We ran MACE-MPA-0 (machine-learned potential) on TiTaWN₃ (space group Pm, monoclinic) and found that its polycrystalline shear modulus in the Voigt-Reuss-Hill approximation is 133.9 GPa, its VRH-averaged elastic modulus E is 354.7 GPa, its Poisson's ratio (Voigt–Reuss–Hill average) is 0.324, its longitudinal sound velocity vl (polycrystalline) is 6.441 km s⁻¹, its transverse elastic wave velocity in the polycrystal is 3.287 km s⁻¹ and its θD from the mean sound velocity is 506.4 K. When ordered InP₀.₅As₀.₅ (space group P4̄m2, tetragonal) is calculated with PBE+D3(BJ), the polycrystalline shear modulus in the Voigt-Reuss-Hill approximation is 28.00 GPa, the VRH-averaged elastic modulus E is 72.61 GPa, the elastic stiffness coefficient c11 is 103.7 GPa, the elastic stiffness coefficient c12 is 27.87 GPa, the elastic stiffness coefficient c13 is 47.29 GPa and the elastic stiffness coefficient c33 is 83.02 GPa. When Fe₂CoAl (space group P4/mmm, tetragonal) is calculated with MACE-MPA-0 (machine-learned potential) (remark: doubtful: it relaxed to a cell whose proportions differ from the given one's by over 8%), the polycrystalline shear modulus in the Voigt-Reuss-Hill approximation is 67.61 GPa, the VRH-averaged elastic modulus E is 176.2 GPa, the elastic stiffness coefficient c11 is 208.5 GPa, the elastic stiffness coefficient c12 is 134.2 GPa, the elastic stiffness coefficient c13 is 136.6 GPa and the elastic stiffness coefficient c33 is 148.3 GPa. When PtAgCuGa (space group Pmmm, orthorhombic) is calculated with SevenNet-l3i5 (machine-learned potential), the polycrystalline shear modulus in the Voigt-Reuss-Hill approximation is 30.29 GPa, the VRH-averaged elastic modulus E is 84.91 GPa, the Poisson's ratio (Voigt–Reuss–Hill average) is 0.402, the longitudinal sound velocity vl (polycrystalline) is 3.902 km s⁻¹, the transverse elastic wave velocity in the polycrystal is 1.582 km s⁻¹ and the θD from the mean sound velocity is 216.4 K.